Calculated properties

The initial uptake of bis(acetylacetonato)dicarbonylruthenium with no inhibitor on oxidised Co, modelled as wurtzite CoO(0001) with 5.7 nm⁻² bridging OH, against amorphous SiO₂ with 4.1 nm⁻² OH (partial pressure of the precursor: 10 Pa) was studied in transition-state theory on HSE06-D3(BJ)//r2SCAN+rVV10 (no better than guessing on published processes) (remark: r2SCAN+rVV10 missed its lab check on sticking probabilities; first steps on ideal surfaces, not a film's selectivity; one patch of a glass that a learned potential made; the slab has a lower form; this approach missed its lab check on selectivity; uptake on SiO2 is rough; uptake on oxidised Co may be too low), where its orders of magnitude in uptake-rate ratio, oxidized Co over SiO₂, at 250 °C equals 2.3 and its orders of magnitude in uptake-rate ratio, oxidized Co over SiO₂, at 350 °C equals 0.4.